First-principles data

Crystal  Symmetry  System  Method  Remark  Largest spin moment on one atom [μB]
CoPtF6  R-3  -  r²SCAN  -  2.689
copper(II) hexafluorozirconate (CuZrF<sub>6</sub>)  C2/m  (001)-oriented surface, 8.3 Å thick film  r²SCAN+D3(BJ)-ATM  -  0.821
SrLa<sub>2</sub>O<sub>4</sub>  Cmcm  Ba<sub>La</sub> center, dopant: Ba, 25%  PBEsol+D3  doubtful: the cells may differ in a second way, such as a distortion that only some of them made, so their differences needn't come from the stated change  0.448
FePd<sub>2</sub>Au  P4/mmm  (110)-oriented surface, 7.8 Å thick film  HSE  doubtful: the run may have ended in a false, metastable or unconverged electronic or spin state  3.755